Simulation summary

Crystal & Symmetry & System & Theory & Lowest Γ-point phonon frequency excluding acoustic modes (imaginary reported as negative) [cm^-1] \\
\hline
B2 CoAl & Pm-3m & +2% biaxial strain in the (111) plane & r2SCAN & 315.7 \\